{"formula": "trimethyl(pyrrolidino)silane adsorbed on α-cristobalite SiO2(101) with 2.4 OSiMe3 and 2.4 OH per nm²", "case": "coverage 0.61 × 10¹⁴ cm⁻², molecular state", "xc": "r2SCAN+rVV10", "remark": "distant slab atoms move, so it may depend on the cell's size; one of several forms of this termination", "q_ads (Bader, net) [e]": 0.00, "vacuum level shift upon adsorption [eV]": 0.13}
{"formula": "TiF4 bound to hydroxylated α-Al2O3(0001), areal density of bridging OH 15.3/nm²", "case": "coverage 0.73 × 10¹⁴ cm⁻², molecular state", "xc": "r2SCAN+rVV10", "q_ads (Bader, net) [e]": -0.21, "vacuum level shift upon adsorption [eV]": 1.13}
{"formula": "TiCl2 adsorbed on Si/Ti-terminated C54-TiSi2(131) (axes a < b < c)", "xc": "rev-vdW-DF2", "total net Bader charge summed over the adsorbate atoms [e]": 0.00, "work function change upon adsorption at one adsorbate per 1.11 nm² [eV]": 0.12, "highest harmonic wavenumber of the adsorbate [cm^-1]": 348}
{"formula": "Nb(N(CH3)2)3(ads) on NbSi2(10-12) (Si termination)", "xc": "rev-vdW-DF2", "total net Bader charge summed over the adsorbate atoms [e]": -0.44, "work function change upon adsorption at one adsorbate per 2.05 nm² [eV]": -0.93, "highest harmonic wavenumber of the adsorbate [cm^-1]": 3019}
{"formula": "AlHF adsorbed on Al-terminated Al3Ta(110)", "xc": "rev-vdW-DF2", "total net Bader charge summed over the adsorbate atoms [e]": -0.35, "work function change upon adsorption at one adsorbate per 1.4 nm² [eV]": 0.19, "highest harmonic wavenumber of the adsorbate [cm^-1]": 1852}
{"formula": "SiF2CH3 adsorbate on a Mo/Si-terminated (110) slab of tetragonal MoSi2", "xc": "rev-vdW-DF2", "total net Bader charge summed over the adsorbate atoms [e]": -0.30, "work function change upon adsorption at one adsorbate per 1.25 nm² [eV]": 0.50, "highest harmonic wavenumber of the adsorbate [cm^-1]": 3017}
{"formula": "CO2 adsorbed on bare Ni(111)", "case": "coverage 1.20 per nm², intact", "xc": "r2SCAN+rVV10", "q_ads (Bader, net) [e]": -0.87, "Φ(with adsorbate) − Φ(without adsorbate) [eV]": 0.46, "adsorbate magnetic moment, Hirshfeld spin analysis, magnitude [Bohr magnetons]": 0.03}
{"formula": "SiH3(NMe2) adsorbed on hydroxylated bixbyite In2O3(111), with 3.4 bridging OH per nm²", "case": "coverage 0.56 × 10¹⁴ cm⁻², molecular state", "xc": "r2SCAN+rVV10", "remark": "a bond of the surface opens", "q_ads (Bader, net) [e]": 0.38, "vacuum level shift upon adsorption [eV]": 0.21}
{"formula": "C2H4 on clean Si(100)-p(2×2) with buckled dimers", "case": "coverage 0.85 × 10¹⁴ cm⁻², molecular state", "xc": "r2SCAN+rVV10", "q_ads (Bader, net) [e]": -1.23, "vacuum level shift upon adsorption [eV]": -0.39}
{"formula": "AlMe2Cl adsorbed on hydroxylated wurtzite ZnO(0001), with 5.6 bridging OH per nm²", "case": "coverage 0.92 × 10¹⁴ cm⁻², molecular state", "xc": "r2SCAN+rVV10", "remark": "the slab has an unscreened polarization field; at best metastable, as a reacted form is lower in r2SCAN+rVV10; a bond of the surface opens", "q_ads (Bader, net) [e]": 0.09, "vacuum level shift upon adsorption [eV]": 1.17}
{"formula": "atomic H adsorbed on bare Ge(111), with adatoms and rest atoms (2×2)", "case": "adsorbate density 0.60 nm^-2", "xc": "r2SCAN+rVV10", "remark": "the gap nearly closes, so it's sensitive to the cell and method", "q_ads (Bader, net) [e]": -0.31, "vacuum level shift upon adsorption [eV]": -0.06, "adsorbate magnetic moment, Hirshfeld spin analysis, magnitude [Bohr magnetons]": 0.00}
{"formula": "star-C4 adsorbed on Ru(0001)", "case": "star-C4: three bare carbon atoms around a fourth", "xc": "rev-vdW-DF2", "total net Bader charge summed over the adsorbate atoms [e]": -1.42, "work function change upon adsorption at one adsorbate per 1.02 nm² [eV]": 0.21, "highest harmonic wavenumber of the adsorbate [cm^-1]": 937}
{"formula": "Ni(CO)3 adsorbed on Si-terminated NiSi2(111)", "xc": "rev-vdW-DF2", "total net Bader charge summed over the adsorbate atoms [e]": -0.05, "work function change upon adsorption at one adsorbate per 1.15 nm² [eV]": -0.12, "highest harmonic wavenumber of the adsorbate [cm^-1]": 2054}
{"formula": "Hf(NH)Cl3 on Hf/N-terminated HfN(100)", "xc": "rev-vdW-DF2", "total net Bader charge summed over the adsorbate atoms [e]": -1.17, "work function change upon adsorption at one adsorbate per 1.03 nm² [eV]": 0.67, "highest harmonic wavenumber of the adsorbate [cm^-1]": 3434}
{"formula": "O2 on clean Pd(111)", "case": "coverage 0.95 × 10¹⁴ cm⁻², molecular state", "xc": "r2SCAN+rVV10", "q_ads (Bader, net) [e]": -0.66, "Φ(with adsorbate) − Φ(without adsorbate) [eV]": 0.19, "adsorbate magnetic moment, Hirshfeld spin analysis, magnitude [Bohr magnetons]": 0.00}
{"formula": "N2O adsorbate on a bare m-HfO2(-111) slab", "case": "coverage 0.76 × 10¹⁴ cm⁻², molecular state", "xc": "r2SCAN+rVV10", "q_ads (Bader, net) [e]": 0.00, "vacuum level shift upon adsorption [eV]": -0.24}